Within PBEsol on HSE06 geometries, interstitial H (charge +1; 0.4 Å into the Si from the interface; nearest its centre are H at 0.0 Å, N at 1.0 Å and Si at 2.3 Å) in a stack of Si3N4 on Si(001) (remark: atoms' shifts narrowly missed their lab check; one small model of the interface) is found to have a defect-induced N 1s core-level binding-energy shift without final-state effects, for an individual atom 1.0 Å from the defect centre of 2.02 eV, a defect-induced Si 2p core-level binding-energy shift without final-state effects, for an individual atom 2.3 Å from the defect centre of 0.71 eV, a defect-induced Si 2p core-level binding energy shift (initial-state approximation, mean of 2 atoms at 2.4 Å from the defect centre) of 0.65 eV, a defect-induced N 1s core-level binding-energy shift without final-state effects, for an individual atom 2.6 Å from the defect centre of 0.51 eV, a defect-induced N 1s core-level binding-energy shift without final-state effects, for an individual atom 2.8 Å from the defect centre of 0.50 eV and a defect-induced Si 2p BE shift without final-state effects (one atom 2.9 Å from the defect center, lower signed value of the 2 site types there) of 0.30 eV.